Calculated properties

r²SCAN+rVV10 run on Pd_3 cluster on monolayer MoSe₂, lowest-energy structure found, unreacted with the surface (remark: this method missed its lab check) finished: energy gain per atom on clustering of isolated adatoms (positive if clustering is favourable) = 0.17 eV, energy cost of splitting off one atom as an isolated adatom = 0.42 eV, cluster binding energy per atom with respect to atoms in vacuum (> 0 if bound) = 2.65 eV
HSE06+D3(BJ)//r²SCAN+rVV10 run on a 6-atom Pd cluster on α-cristobalite SiO2(101) with 4.9 F per nm², lowest form found, unreacted with the surface (remark: the same calculation in r2SCAN+rVV10 missed its lab check; an atom lies within the surface) finished: energy gain per atom on clustering of isolated adatoms (positive if clustering is favourable) = 1.28 eV